DFT results

- TiScN2 (space group R-3m): r2SCAN, from the Fermi surface mean plasma frequency 5.69 eV
- Ag11Sr3 (space group Immm): r2SCAN, from the Fermi surface mean plasma frequency 4.84 eV
- ZrY3N4 (space group R-3m): r2SCAN, from the Fermi surface mean plasma frequency 4.00 eV
- NaNi4As3 (space group P4/mmm): r2SCAN, from the Fermi surface mean plasma frequency 4.66 eV
- NaCa2N (space group R3m): r2SCAN, from the Fermi surface mean plasma frequency 3.72 eV
- Mo3Ta (space group Immm): r2SCAN, from the Fermi surface mean plasma frequency 7.03 eV
- K5Sb2P2 (space group C2/m): r2SCAN, from the Fermi surface mean plasma frequency 1.18 eV
- Ge2Se3 (space group R-3m): r2SCAN, from the Fermi surface mean plasma frequency 3.96 eV
- Mo4Hf9B (space group P6_3/mmc): r2SCAN+rVV10, from the Fermi surface mean plasma frequency 1.94 eV
- Li2Pt3Ge (space group R-3m): r2SCAN, from the Fermi surface mean plasma frequency 4.12 eV
- IrLa5S4 (space group I4/m): r2SCAN, from the Fermi surface mean plasma frequency 2.23 eV
- TaTi3C4 (space group Pm-3m): r2SCAN, from the Fermi surface mean plasma frequency 5.21 eV
- WSi (space group P2_13): r2SCAN, from the Fermi surface mean plasma frequency 4.11 eV
- Pd4RbSb12 (space group Im-3): r2SCAN, from the Fermi surface mean plasma frequency 3.55 eV
- Nb2B3 (space group Cmcm): r2SCAN, from the Fermi surface mean plasma frequency 5.55 eV
- Bi3Sb2Te2 (space group C2/m): r2SCAN+rVV10, from the Fermi surface mean plasma frequency 3.47 eV